Crystal  Space group  Case  Functional  Remark  Result
InBi  P4/nmm  -  RPBE  -  avg. Fermi velocity vF 6.312 10⁵ m/s
orthorhombic MgFeF₄  Cmmm, #65  -  WC  -  net spin moment 0.67 Bohr magnetons per atom
Ti2NBr  P-6m2  (11-20) surface, 4.6 Å film  DFT (PBE)  -  work function Φ 3.41 eV
La3YO6  P3m1  (11-20) surface, 5.8 Å film  r²SCAN+rVV10  -  computed energy band gap 2.87 eV
monoclinic SnGeBi₄Se₈  Cm, #8  sheet, 2 layers  PBE+D3(BJ)  -  cleaving energy 0.45 J/m²
CoNi3Si8  Cmmm  neutral N interstitial, 24-atom cell, from the pure elements  MACE-MPA-0 (machine-learned potential)  -  E_form 0.99 eV
rhombohedral VWCN(112̄0) slab  R3m, #160  7.6 Å film  r2SCAN meta-GGA  -  work function Φ 4.16 eV
NiAs-type PtSb(101̄0) slab  P6₃/mmc, #194  14.6 Å film  DFT (PBE)  -  specific surface energy 0.56 J/m²
monoclinic CSi₁₁  C2, #5  -  r2SCAN meta-GGA  -  cell volume per atom 18.1 Å³/atom
hexagonal ScHf₃  P6₃/mmc, #194  -  DFT (PBEsol)  -  D(E) averaged from about 0.2 eV below to about 0.2 eV above EF 0.740 states/eV per atom
hexagonal W₃MoSe₈  P6̄m2, #187  Cr_W (site 2 of 2), 1 in 9  GFN1-xTB (tight binding)  -  computed widest DOS gap near the Fermi level EF 0.550 eV; computed energy gap between occupied and unoccupied states 0.550 eV
ilmenite-type ZnSnO₃  -  -  r2SCAN meta-GGA  doubtful: it includes the strain energy of another functional's geometry  ΔEf -1.71 eV per atom